DFT results

r2SCAN+U run on Na2LiNiCl6 (#1) finished: electron effective mass = 9.60 m_e
r2SCAN+U run on Cr2TeO6 (#136) finished: electron effective mass = 1.20 m_e
r²SCAN run on zinc nitride fluoride (#33) finished: electron effective mass = 0.38 m_e
r²SCAN run on Ca3Ga2N4 (#12) finished: electron effective mass = 0.32 m_e
r²SCAN run on FrLa2F7 (#65) finished: electron effective mass = 0.60 m_e
r2SCAN+U run on iron(II) oxide (#12) finished: electron effective mass = 0.36 m_e
r2SCAN+rVV10 run on KScGeSe3 (#11) finished: electron effective mass = 0.43 m_e
r2SCAN+rVV10 run on La4N2Te3 (C2/m) finished: electron effective mass = 0.51 m_e
r2SCAN+rVV10 run on Ba6P2NBr3 (#12) finished: electron effective mass = 0.60 m_e
r2SCAN+rVV10 run on Cs2AgScBr6 (Fm-3m) finished: electron effective mass = 6.40 m_e
r²SCAN run on HgAuO2 (#2) finished: electron effective mass = 0.52 m_e
r²SCAN run on LiCr5S8 (#8) finished: electron effective mass = 3.70 m_e
r2SCAN+U+rVV10 run on HgMnCl6 (#166) finished: electron effective mass = 5.50 m_e
r²SCAN run on Bi5Os2O12 (#12) finished: electron effective mass = 13.00 m_e
r2SCAN+rVV10 run on CsPdHCl6 (#2) finished: electron effective mass = 7.20 m_e
r2SCAN+rVV10 run on MgGa2Te2Se2 (#5) finished: electron effective mass = 0.31 m_e
r²SCAN run on RaSbO2Cl (Cmcm) finished: electron effective mass = 0.84 m_e
r²SCAN run on iron thiogallate (#121) finished: electron effective mass = 1.20 m_e
r2SCAN+rVV10 run on SrGdAuTe3 (#63) finished: electron effective mass = 0.62 m_e
r2SCAN+rVV10 run on C5H5Br3GaN (#14) finished: electron effective mass = 15.00 m_e
r2SCAN+rVV10 run on CH4N8O4 (Pc) finished: electron effective mass = 5.90 m_e
r2SCAN+rVV10 run on C3H6O2 (Pnma) finished: electron effective mass = 3.30 m_e
r²SCAN run on CsZrBS4 (#11) finished: electron effective mass = 1.50 m_e
r2SCAN+U+rVV10 run on ferric chloride (#149) finished: electron effective mass = 12.00 m_e